DFT results

Compound, System, Method, Remark, Result
bare TiN(100), "MoO2Cl2 adsorbed on a full inhibitor layer of 1,2-ethanedithiol (bound by ethanedithiol → C2H5S2* + ½ H2; 3.4 per nm²), 1.78 nm² cell", optB88-vdW//r2SCAN+rVV10, "not checked against measurements; the inhibitors move aside, over an unknown barrier; the reference layer relaxed to a lower form", molecular adsorption energy (negative if bound) -1.96 eV
clean Ru(0001) surface, "H2 adsorbed on a full inhibitor layer of 1,3-dimethylimidazol-2-ylidene (bound by IMe → C5H7N2* + ½ H2; 3.8 per nm²), surface cell area 1.57 nm², p = 10 Pa", transition-state theory on optB88-vdW//r2SCAN+rVV10, r2SCAN+rVV10 missed its lab check on layers' densities and losses, "log10 of the equilibrium fractional coverage by the intact molecule, ignoring reactions (250 °C) -7.1"
a-HfO2 slab with 6.7 surface OH per nm², "trimethylgallium adsorbed on a full inhibitor layer of aniline (bound by aniline + OH* → C6H6N* + H2O; 4.2 per nm²), surface cell area 1.19 nm², p = 10 Pa", transition-state theory on r2SCAN+rVV10, not checked against measurements; one patch of a glass that a learned potential made; with estimated vibrations, "log10 of the equilibrium fractional coverage by the intact molecule, ignoring reactions (250 °C) -7.4"
(101) surface of α-cristobalite SiO2 with 4.9 single Si-OH groups per nm², "reaction O-H* + RuCp2 → O-Ru(C5H5)* + CpH (RuCp2 = bis(cyclopentadienyl)ruthenium), A = 1.63 nm² per cell", r2SCAN+rVV10, -, zero-point correction to the transition-state energy (relative to the separated reactants) 0.00 eV
clean W(110) surface, "reaction HfCl4 → HfCl3* + Cl* at a full inhibitor layer of aniline (bound by aniline → C6H6N* + ½ H2; 2.7 per nm²), surface cell area 1.48 nm², p = 10 Pa", transition-state theory on rev-vdW-DF2//r2SCAN+rVV10, "not checked against measurements; from a constrained structure, not a true saddle; the top may be a constrained point on the way into the layer; with estimated vibrations", log10 of the rate constant of the reaction from the adsorbed state in s⁻¹ (250 °C) 12.1